Computed values

Formula; Method; Remark; Result
Si3N4(11-20) (P6_3/m) on Ag2SO4(111) (Fddd); r2SCAN+rVV10 with HSE06 band edges; -; "VBM of Si3N4 relative to Ag2SO4 1.07 eV; CBM of Si3N4 relative to Ag2SO4 3.69 eV"
RbCl(100) (Fm-3m) on Ag2SiS3(001) (P2_1/c); r2SCAN+rVV10 with HSE06 band edges; -; "VBM of RbCl relative to Ag2SiS3 -1.65 eV; CBM of RbCl relative to Ag2SiS3 2.14 eV"
NaCl(100) (Fm-3m) on SrGa4O7(110) (C2/c); r2SCAN+rVV10 with HSE06 band edges; -; "VBM of NaCl relative to SrGa4O7 -0.708 eV; CBM of NaCl relative to SrGa4O7 1.60 eV"
F-43m YNiBi(100) on C2/c Y2SiO5(10-1); r2SCAN+rVV10 with HSE06 band edges; -; "VBM of YNiBi relative to Y2SiO5 5.09 eV; CBM of YNiBi relative to Y2SiO5 -1.25 eV"
Al5C3N(0001) (P6_3/mmc) on BiTaO4(010) (Pnna); r2SCAN+rVV10 with HSE06 band edges; -; "VBM of Al5C3N relative to BiTaO4 1.91 eV; CBM of Al5C3N relative to BiTaO4 -0.00736 eV"
CuInSe2(101) (I-42d) on K2S(110) (Fm-3m); r2SCAN+rVV10 with HSE06 band edges; -; "VBM of CuInSe2 relative to K2S 1.27 eV; CBM of CuInSe2 relative to K2S -1.34 eV"
P63/m Si3N4(11-20) on R-3m RbLuO2(0001); r2SCAN+rVV10 with HSE06 band edges; -; "VBM of Si3N4 relative to RbLuO2 -3.24 eV; CBM of Si3N4 relative to RbLuO2 -2.62 eV"
SiSe2(010) (Ibam) on MoTe2(0001) (P6_3/mmc), fit 2; r2SCAN+rVV10 with HSE06 band edges; -; "VBM of SiSe2 relative to MoTe2 -1.24 eV; CBM of SiSe2 relative to MoTe2 0.210 eV"
BP(111)B (F-43m) on BN(0001) (P6_3/mmc); r2SCAN+rVV10 with HSE06 band edges; -; "VBM of BP relative to BN 1.02 eV; CBM of BP relative to BN -2.55 eV"
AlN(11-20) (P6_3mc) on YScO3(110) (Pnma); r2SCAN+rVV10 with HSE06 band edges; -; "VBM of AlN relative to YScO3 1.07 eV; CBM of AlN relative to YScO3 0.415 eV"
ZrO2(001) (P4_2/nmc) on Ba2ZrO4(001) (I4/mmm); r2SCAN+rVV10 with HSE06 band edges; -; "VBM of ZrO2 relative to Ba2ZrO4 -0.770 eV; CBM of ZrO2 relative to Ba2ZrO4 0.312 eV"
TiO2(100) (P4_2/mnm) on TlF3(010) (Pnma); r2SCAN+rVV10 with HSE06 band edges; -; "VBM of TiO2 relative to TlF3 2.42 eV; CBM of TiO2 relative to TlF3 2.56 eV"
GaF3(10-14) (R-3c) on BaSnO3(110) (Pm-3m); r2SCAN+rVV10 with HSE06 band edges; -; "VBM of GaF3 relative to BaSnO3 -3.40 eV; CBM of GaF3 relative to BaSnO3 1.78 eV"
Ba5Sb4(201) (Cmce) on HoAuSn(110) (F-43m), fit 2; r2SCAN+rVV10 with HSE06 band edges; 4f levels left out; "VBM of Ba5Sb4 relative to HoAuSn -0.932 eV; CBM of Ba5Sb4 relative to HoAuSn -0.258 eV"
CaIn2P2(10-10) (P6_3/mmc) on KErTe2(0001) (R-3m); r2SCAN+rVV10 with HSE06 band edges; 4f levels left out; "VBM of CaIn2P2 relative to KErTe2 1.03 eV; CBM of CaIn2P2 relative to KErTe2 0.523 eV"
Fm-3m SrF2(111) on R-3m Bi2Se3(0001); r2SCAN+rVV10 with HSE06 band edges; -; "VBM of SrF2 relative to Bi2Se3 -3.21 eV; CBM of SrF2 relative to Bi2Se3 5.64 eV"
AlPO4(0001) (P3_121) on MoTe2(0001) (P6_3/mmc); r2SCAN+rVV10 with HSE06 band edges; -; "VBM of AlPO4 relative to MoTe2 -3.08 eV; CBM of AlPO4 relative to MoTe2 3.55 eV"
Ba2ZrO4(001) (I4/mmm) on Zn3P2(001) (P4_2/nmc); r2SCAN+rVV10 with HSE06 band edges; -; "VBM of Ba2ZrO4 relative to Zn3P2 -3.44 eV; CBM of Ba2ZrO4 relative to Zn3P2 -0.000802 eV"
Cmc21 BaZnF4(010) on P42/nmc ZrO2(100); r2SCAN+rVV10 with HSE06 band edges; -; "VBM of BaZnF4 relative to ZrO2 -2.28 eV; CBM of BaZnF4 relative to ZrO2 -0.808 eV"
Fdd2 TiP2S6(110) on P42/mnm SnO2(110); r2SCAN+rVV10 with HSE06 band edges; -; "VBM of TiP2S6 relative to SnO2 1.59 eV; CBM of TiP2S6 relative to SnO2 1.06 eV"
Pnnm RuP2(010) on R-3c Al2O3(01-12); r2SCAN+rVV10 with HSE06 band edges; -; "VBM of RuP2 relative to Al2O3 3.19 eV; CBM of RuP2 relative to Al2O3 -3.96 eV"
CaIn2P2(0001) (P6_3/mmc) on BiF3(101) (Pnma); r2SCAN+rVV10 with HSE06 band edges; -; VBM of CaIn2P2 relative to BiF3 4.51 eV
P-3m1 BaMg2Sb2(0001) on P4/nmm ThOS(001); r2SCAN+rVV10 with HSE06 band edges; -; "VBM of BaMg2Sb2 relative to ThOS 1.98 eV; CBM of BaMg2Sb2 relative to ThOS 1.30 eV"
Imma BaPbO3(001) on F-43m InP(110); r2SCAN+rVV10 with HSE06 band edges; -; "VBM of BaPbO3 relative to InP -0.676 eV; CBM of BaPbO3 relative to InP -1.54 eV"